Computed values

Within PBE0-D3(BJ)//ωB97M-V, the gas-phase reaction WBr6 + H2 → WHBr5 + HBr (remark: not checked against measurements) is found to have an activation enthalpy at 298 K (one step, from separated reactants) of 87.3 kJ/mol. A surface Cl atom (bonded to Al of the adsorbate; 2.8 Å above the adsorbate-free surface's top heavy atom) beside reacted AlEt3 (split into C4H10AlCl (with Cl from the slab, with no bond to the surface) and C2H5 (on Si)) on Si(100)-(2×1), with one Cl on each dimer atom (coverage 0.85 per nm²) was studied in PBEsol ΔSCF on r2SCAN+rVV10 geometries (remark: its lab check passed, but had no case like this; other products may be lower), where its core-level Cl 2p3/2 binding energy (from the vacuum level of the adsorbate-free surface, calibrated to one measured line) equals 203.94 eV. Within transition-state theory on optB88-vdW//r2SCAN+rVV10, the reaction [S]* + Ru(tmm)(CO)3 → [S]Ru(tmm)(CO)2* + CO (Ru(tmm)(CO)3 = tricarbonyl(trimethylenemethane)ruthenium) at a full inhibitor layer of butanethiol (bound by BuSH → C4H9* + S* + ½ H2; 2.7 per nm²) on bare W(110) surface (1.48 nm² cell, gas at 10 Pa) (remark: not checked against measurements; from a constrained structure, not a true saddle; with estimated vibrations) is found to have a log10 of the net rate per site in s⁻¹, ignoring competing reactions (150 °C) of -6.1, a log10 of the net rate per site in s⁻¹, ignoring competing reactions (250 °C) of -5.4 and a log10 of the net rate per site in s⁻¹, ignoring competing reactions (350 °C) of -4.9. the reaction SiCl2OH* → SiClOH* + Cl* on Si-terminated tetragonal WSi2(112) was studied in harmonic transition-state theory on rev-vdW-DF2 (remark: this method missed its lab check on barriers; the saddle is mainly another motion than the bond's breaking), where its log10 of the forward rate constant in s⁻¹ (200 °C) equals 9.7, its log10 of the forward rate constant in s⁻¹ (300 °C) equals 10.2, its log10 of the forward rate constant in s⁻¹ (400 °C) equals 10.6 and its log10 of the backward rate constant in s⁻¹ (300 °C, per site at unit coverages) equals 7.3.